crystal  symmetry  method  bulk modulus K [GPa]
scandium gallium nitride Sc4GaN5  Immm  PET-OMAD-S (machine-learned potential)  196
strontium palladium tin phosphide SrPd2SnP  I4mm  PET-OMAD-S (machine-learned potential)  85
intermetallic Ti2TaW5  C2/m  DFT (PBEsol)  247
V5Mo3  Pmm2  PET-OMat-S (machine-learned potential)  201